Simulation summary

hydroxylated α-cristobalite SiO2(101) (single silanols, 4.9 OH/nm²), band of the O-H stretch of OH bonded to Si (one mode per cell) at the reacting site after the step O-HfI3* + H2O → O-HfI2(OH)* + HI (earlier: HfI4 binds at O-H and loses I as HI), cell area 1.6 nm²
functional: PBEsol
remark: not checked against measurements; the product may have lower forms
out-of-plane IR intensity per cell: 1.4 km/mol

C [No. 227], B_C–Sn_C complex, charge 0, spin 1/2, about C3v symmetry, nucleus: B with 3 C at 1.54 Å and 1 Sn at 1.94 Å, part of the defect and with the most spin
functional: PBEsol on HSE06 geometries
a_iso(¹¹B): 66.7 MHz
¹¹B anisotropic hyperfine constant b (A∥ = a + 2b): 27.0 MHz
nuclear quadrupole coupling constant of ¹¹B: 1.93 MHz
site spin magnetisation (Voronoi-cell integration): 0.319 electrons

theta-Al2O3, Hf_Al–V_Al complex, charge +1, spin 3/2, on the Al site with 4 O at a mean 1.77 Å and the Al site with 4 O at a mean 1.77 Å, about Cs symmetry, nucleus: O with 3 Al at 1.77 to 1.97 Å, 3.81 Å from the atom with the most spin
functional: HSE06
remark: the ground state is unsure
l = 1 component of the spin population in the atom's PAW sphere: 0.184 electrons

OH-functionalized Si(100)-(2×1) with one OH/H pair on each dimer, identically oriented throughout the row, reaction O-H* + Si2Cl6 → O-Si(SiCl3)Cl2* + HCl (first ligand exchange; SiCl3 = trichlorosilyl), 1.18 nm² supercell
functional: r2SCAN+rVV10
zero-point energy correction to the activation barrier from the adsorbed state: -0.02 eV
zero-point energy of the transition state relative to that of the isolated reactants: 0.02 eV
zero-point correction to the adsorption energy of the unreacted molecule: 0.03 eV
zero-point contribution to the reaction energy, with reactants and products each at infinite separation: -0.10 eV

alpha-GeSe [Pnma], Nb on Ge's site
functional: r2SCAN+rVV10
remark: the spin is unsure
unpaired electron count at charge +2: 1
unpaired electron count at charge +1: 2
unpaired electron count at charge 0: 3
unpaired electron count at charge -1: 2
unpaired electron count at charge -2: 1
m_loc(Nb), q = +2, PAW-sphere projection: 0.81 μB

aqueous-phase complexation reaction TaO(OH)3(H2O)2 + C6H9N3O2 ⇌ TaO(C6H8N3O2)(OH)2 + 3 H2O, ligand, in any protonation state: L-histidinate
functional: r2SCAN-D4/SMD//B3LYP-D4 with no outer waters
remark: not checked against measurements, and ωB97M-V/SMD's mean absolute error on binding constants is 9.3 log units
log Keq at 25 °C: 7.8

hydroxylated monoclinic HfO2(-111), with 2.3 terminal OH, 2.3 bridging OH and 2.3 H2O per nm², surface Hf atom (bonded to 6 O, and to O of the adsorbate; 2.0 Å below the adsorbate-free surface's top heavy atom) beside adsorbed atomic O, coverage 0.76 per nm²
functional: PBEsol ΔSCF on r2SCAN+rVV10 geometries
remark: its lab check passed, but had no case like this; its calibration, in a metal, may not carry over; less sure for a transition metal in a compound
Hf 4f7/2 BE (vs. E_vac of the adsorbate-free surface, one-point calibration to experiment): 20.56 eV

MgO [Fm-3m], F on O's site next to Ti on Mg's site, charge 0, spin 3/2, about Cs symmetry, nucleus: O with 6 Mg at 2.09 to 2.11 Å, 3.58 Å from the atom with the most spin
functional: r2SCAN on HSE06 geometries
remark: in a test radical the isotropic part was over 25% off the all-electron value
isotropic ¹⁷O hyperfine constant A_iso: -17.8 MHz
axial component of the ¹⁷O hyperfine tensor, (A∥ − A_iso)/2: -1.26 MHz

one tungsten atom on an unsupported, defect-free hexagonal bilayer of SiO2
functional: RPBE on r2SCAN+rVV10 geometries
remark: the same calculation in r2SCAN+rVV10 missed its lab check; the top is a crossing of two electronic states
penetration transition-state energy vs. free atom: 1.80 eV

CO2 adsorbed on Ru/Si-terminated CsCl-type RuSi(110) precovered with 6.2 CO per nm², 0.97 nm² cell
functional: rev-vdW-DF2
intra-adsorbate O–C bond length: 1.17 Å

Ga3AlP4 [P-43m], Pb on Ga's site, an ordered alloy
functional: DD-RSH-CAM
remark: this method missed its lab check on levels
zero-phonon line for hole capture in charge state 0: 1.82 eV
reorganization energy for hole capture by the q = 0 defect: 0.20 eV
mean phonon energy Eph for capture of a hole by the 0 charge state: 40 meV
lower bound on the HR factor for hole capture at charge 0: 5.1
classical nonradiative hole-trapping barrier (defect charge 0 before capture): 3.24 eV
PL peak position for radiative hole capture by the 0 charge state: 1.61 eV

adsorbed MoOCl4 on a bare monoclinic ZrO2 (-111) surface, adsorbed without dissociation, 0.75/nm²
functional: r2SCAN+rVV10
remark: not checked against measurements; partly dissociated, with a bond stretched by over 18%
Ead (negative values indicate attraction to the surface): -3.04 eV

tetragonal rutile SnO2, P_O center, spin magnetic moments of 1 and 0 μB in charge states +4 and +3, respectively
functional: HSE06 + one-dimensional multiphonon theory
remark: it has rearranged away from the named sites; one charge is never the lowest (negative U); the same atoms are lower as another defect; an unsure charge correction; from an extrapolated curve; near or past the s-wave limit, so it only shows fast capture; such values missed their lab check badly, and real capture can be far faster
direct nonradiative multiphonon electron capture cross section at T = 300 K, initial charge state +4: 3.3e-12 cm²
direct nonradiative multiphonon electron capture cross section at T = 150 K, initial charge state +4: 6.7e-12 cm²
direct nonradiative multiphonon electron capture cross section at T = 450 K, initial charge state +4: 2.1e-12 cm²
direct multiphonon electron capture coefficient at 300 K for the defect in charge state +4: 8.1e-05 cm³/s
Ea of the electron capture cross section around 300 K, defect initially in charge state +4: -0.03 eV

InAlP2 [P-4m2], Ag on In's site
functional: r2SCAN
remark: this charge state isn't settled
shortest Ag–P separation, defect charge +1: 2.48 Å
Ag dopant offset from the lattice site at q = +1: 0.02 Å

GeH4 adsorbed on fluorinated anatase TiO2(101), with 5.2 terminal F and 5.2 bridging F per nm², coverage 0.86 per nm², intact
functional: r2SCAN+rVV10
remark: not checked against measurements
Ead (negative values indicate attraction to the surface): -0.19 eV

polar orthorhombic (Pca21) HfO2 with Sc on 12.5% of the cation sites and compensating vacancies on 3.12% of the O sites, in-plane lattice fixed to the polar phase's (111) plane at +2% biaxial strain, most stable orientation of this phase, one Hf28Sc4O62 special quasirandom structure
functional: r2SCAN+rVV10
effective number of nearest neighbors of Sc: 6.0
average first-shell bond length of Sc: 2.139 Å
effective number of nearest neighbors of Hf: 6.5
average first-shell bond length of Hf: 2.132 Å
effective number of nearest neighbors of O: 3.4
average first-shell bond length of O: 2.133 Å